barium aluminum tantalate (Ba2AlTaO6) (P4/mmm, No. 123); GW (G0W0 from PBE); calculated lowest direct band-gap energy E_dir 2.842 eV
GaAlNSb (P3m1, No. 156); PBEsol; density 5.263 g/cm³; nearest-neighbor distance averaged over all atoms 2.117 Å; a 3.551 Å; c 6.718 Å; ⟨dNN⟩ (N site, 4-fold coordination) 2.044 Å
ordered Si0.5Ge0.5 (R3m, No. 160), +1% (0001) biaxial strain, out-of-plane dimension fixed; PET-MAD-S 1.6 (machine-learned potential); ΔE vs. the undeformed cell 2.535 meV atom⁻¹; avg. in-plane stress (+ = tension) 1.863 GPa
MnNiW2O8 (C2/m, No. 12); r2SCAN; largest local magnetic moment (spin contribution) 4.520 Bohr magnetons
AlB3N3P (P3m1); PET-OMAD-S+D3(BJ) (machine-learned potential) (remark: doubtful: it relaxed to a cell whose proportions differ from the given one's by over 8%; without LO-TO splitting); highest-frequency Γ mode without LO–TO splitting 1056 cm^-1
KBaZrNbO6 (F-43m, No. 216), biaxially strained by +1.6% in the (001) plane; PBEsol; density 5.402 g/cm³; nearest-neighbor distance averaged over all atoms 2.192 Å; shortest Ba–neighbor distance in the first coordination shell 2.906 Å; longest Ba–neighbour distance in the first coordination sphere 2.939 Å; out-of-plane strain normal to (001) -0.699 %
ordered In0.5Ga0.5S0.25Se0.75 (P3m1, No. 156), biaxially strained by +1% in the (0001) plane; PBEsol+D3(BJ); calculated E_gap 0.2 eV
γ-CuI (F-43m), +2% biaxial strain in the (111) plane, other dimensions held; RPBE+U; CBM effective mass 0.20 m₀; vs measured: unstrained CuI (F-43m): electron mass = 0.33 m_e (from emission band temperature shift, exciton-electron collision emission)
ordered InTe0.5Se0.5, sheet; LDA (remark: doubtful); ionisation energy 5.4 eV
PdMoTe4 (P-3m1, No. 164), P = 0.5 GPa; rev-vdW-DF2; mean atomic volume 25 A^3/atom
pyrite-type platinum diphosphide; PBEsol; density 9.242 g/cm³; nearest-neighbor distance averaged over all atoms 2.255 Å; a 5.695 Å; ⟨dNN⟩ (P site, 4-fold coordination) 2.339 Å; vs measured: density = 9.238 g/cm³ (300 K), a = 5.69 Å (C2 (pyrite type), diffraction)
AgNi2Al (F-43m); CHGNet 0.3.0 (machine-learned potential); mean atomic volume 13 A^3/atom
Li3FeN2 (Ibam), +5.4% shear strain between [001] and [100]; RPBE; total magnetic moment per atom 0.2 μB/atom
TiPdGe (P-62m, No. 189); PBE (remark: doubtful: it includes the strain energy of another functional's geometry); formation enthalpy -0.7 eV/atom
GaScAl2O6 (Pmma, No. 51), Pmma ordered phase, 67% dissimilar pairs; PBEsol; calculated E_gap 2.2 eV
BaSrLaRuO6 (R3, No. 146), -4.5% (0001) biaxial strain, out-of-plane dimension fixed; PBE; largest local magnetic moment (spin contribution) 1.490 Bohr magnetons; ΔE vs. the undeformed cell 64.22 meV atom⁻¹; avg. in-plane stress (+ = tension) -15.88 GPa